Simulation summary

Q: What does r2SCAN+rVV10 give for rhombohedral SrSnN2 (R-3m, rhombohedral)?
A: The formation energy is -0.51 eV per atom.

Q: What does DFT-r2SCAN give for cubic LaPd3Se4 (Pm-3n, cubic)?
A: The formation energy is -0.99 eV per atom.